Task: estimate the r²SCAN on r²SCAN+rVV10 geometries result for a surface Hf atom (bonded to 6 O, and to F of the adsorbate; 3.8 Å below the adsorbate-free surface's top heavy atom; one of 2 alike) beside reacted NF3 (split into NO (with O from the slab, with no bond to the surface) and 3 × F (on Hf)) on a-HfO2 with F coverage of 6.7 nm⁻² (areal coverage of 0.84 per square nanometer) (remark: one small patch, and a learned potential made the glass; the surface is metastable, as it has a lower form; other products may be lower).
Answer: atoms-in-molecules (AIM) charge on Hf in the ground state 2.64 e and Hf Bader charge (core-hole state, incl. hole charge) 2.78 e